[PBEsol] VPtSi in F-43m, at the lattice parameters of VCoSi (remark: doubtful): spin polarization near the Fermi level = 22.86 %